Calculated properties

Task: estimate the r2SCAN+rVV10 result for thallium (0001)/yttrium monosilicide (010).
Answer: work of separation 1.30 J/m², work of adhesion (at most twice the metal's surface energy) 0.94 J/m², contact angle 0 degrees and spacing 2.62 Å

Q: What does r2SCAN+rVV10 give for Cmcm CaTi2O4(001) on P63/mmc InGaO3(0001)?
A: The shortest distance across is 2.26 Å and the interface dipole is -0.94 eV.

Task: estimate the r²SCAN result for O-terminated diamond (111) contacted by erbium antimonide.
Answer: interface energy -4.87 J/m²

Q: What does r²SCAN give for largely disordered TaZn on amorphous HfO2 (remark: a learned potential made the glass; this method failed its lab check)?
A: The effective work function is 3.743 eV.